First-principles data

We ran rSCAN on Zr4AlIn (P-6m2) (remark: doubtful: it includes the strain energy of another functional's geometry) and found that its formation energy is -0.4 eV per atom.
When Te2Nb2O9 (Fdd2) is calculated with PBE (remark: doubtful: it includes the strain energy of another functional's geometry), the formation energy is -1.7 eV per atom.
We ran PBE on trigonal WZrS3Se (P3m1, no. 156) (remark: doubtful: it includes the strain energy of another functional's geometry) and found that its formation energy is -0.9 eV per atom.
We ran PBE on tetragonal ReMn5Pt2 (P4/mmm, no. 123) and found that its formation energy is -0.2 eV per atom.